DFT results

compound, case, theory, remark, a_iso(²⁷Al) [MHz], ²⁷Al anisotropic hyperfine constant b (A∥ = a + 2b) [MHz]
AlN, "pair made of a Hf atom occupying an Al lattice site and a Si atom occupying an Al lattice site (Hf_Al–Si_Al), charge -1, spin 1/2, about Cs symmetry, nucleus: Al with 4 N at 1.88 to 1.90 Å, 5.5 Å from the atom with the most spin, mean of 2 alike", HSE06, the isotropic part lacks core polarization, 6.58, 0.43